| crystal | symmetry | case | functional | result |
|---|---|---|---|---|
| AgGaTe2 | I-42d | P substituting for Ga, 1 in 8 | r2SCAN | lattice parameter a 6.368 Å; c 12.19 Å; mean dopant–neighbour distance over the 4 closest atoms 2.720 Å; per-atom volume change ΔV/V0 0.709 % |
| SnTl2MgS4 | I-42m, #121 | Ge dopant on a Sn site, 1 in 4 | HSE06 | lattice parameter a 7.944 Å; c 6.536 Å; mean dopant–neighbour distance over the 4 closest atoms 2.235 Å; per-atom volume change ΔV/V0 -0.809 % |
| hexagonal SnMn3 | - | Ge dopant on a Sn site, 1 in 6 | r2SCAN | lattice parameter a 5.715 Å; c 4.581 Å; mean dopant–neighbour distance over the 12 closest atoms 2.803 Å; per-atom volume change ΔV/V0 -2.211 % |
| Co4IrZr | F-43m, #216 | Rh dopant on a Co site, 1 in 16 | PBEsol | lattice parameter a 6.726 Å; mean dopant–neighbour distance over the 6 closest atoms 2.443 Å; per-atom volume change ΔV/V0 1.546 % |